With r²SCAN+U, we obtain for brownmillerite Sr<sub>2</sub>Fe<sub>2</sub>O<sub>5</sub> in Pbcm a ⟨V<sub>Bader</sub>⟩(Sr) of 16.1 Å^3, a ⟨V<sub>Bader</sub>⟩(Fe) of 9.1 Å^3 and a ⟨V<sub>Bader</sub>⟩(O) of 14.4 Å^3.

Calculations on Au<sub>6</sub>GaSn<sub>2</sub> in C2/m with r²SCAN yield a ⟨V<sub>Bader</sub>⟩(Au) of 22.5 Å^3, a ⟨V<sub>Bader</sub>⟩(Ga) of 12.6 Å^3 and a ⟨V<sub>Bader</sub>⟩(Sn) of 22.4 Å^3.

Calculations on Eu<sub>3</sub>Ga<sub>2</sub> in C2/c with r²SCAN yield a ⟨V<sub>Bader</sub>⟩(Eu) of 24.7 Å^3 and a ⟨V<sub>Bader</sub>⟩(Ga) of 34.1 Å^3.

Calculations on Na2AmCl6 in P42/mnm with r²SCAN+rVV10 yield a ⟨V<sub>Bader</sub>⟩(Na) of 9.1 Å^3, a ⟨V<sub>Bader</sub>⟩(Am) of 17.9 Å^3 and a ⟨V<sub>Bader</sub>⟩(Cl) of 34.8 Å^3.

With r²SCAN, we obtain for KHo(CO<sub>3</sub>)<sub>2</sub> in C2/c a ⟨V<sub>Bader</sub>⟩(K) of 19.1 Å^3, a ⟨V<sub>Bader</sub>⟩(Ho) of 12.6 Å^3, a ⟨V<sub>Bader</sub>⟩(C) of 3.1 Å^3 and a ⟨V<sub>Bader</sub>⟩(O) of 15.1 Å^3.

Calculations on β-BaCu<sub>2</sub>S<sub>2</sub> with r²SCAN yield a ⟨V<sub>Bader</sub>⟩(Ba) of 24.9 Å^3, a ⟨V<sub>Bader</sub>⟩(Cu) of 12.5 Å^3 and a ⟨V<sub>Bader</sub>⟩(S) of 22.8 Å^3.

With r²SCAN, we obtain for PdPtAg<sub>2</sub> in R3m a ⟨V<sub>Bader</sub>⟩(Pd) of 16.1 Å^3, a ⟨V<sub>Bader</sub>⟩(Pt) of 17.6 Å^3 and a ⟨V<sub>Bader</sub>⟩(Ag) of 15.1 Å^3.

With r²SCAN+rVV10, we obtain for C<sub>8</sub>H<sub>16</sub>BaN<sub>4</sub>O<sub>9</sub>S<sub>2</sub> in P-1 a ⟨V<sub>Bader</sub>⟩(Ba) of 24.6 Å^3, a ⟨V<sub>Bader</sub>⟩(C) of 7.7 Å^3, a ⟨V<sub>Bader</sub>⟩(O) of 17.2 Å^3, a ⟨V<sub>Bader</sub>⟩(N) of 12.8 Å^3, a ⟨V<sub>Bader</sub>⟩(H) of 2.5 Å^3 and a ⟨V<sub>Bader</sub>⟩(S) of 30.1 Å^3.